crystal; symmetry; case; method; energy relative to the unstrained cell [meV/atom]; mean in-plane stress, positive in tension [GPa]
monoclinic AlGaIn2N4; Cm; +2% biaxial strain in the (001) plane; SevenNet-l3i5 (machine-learned potential); 8.090; 4.728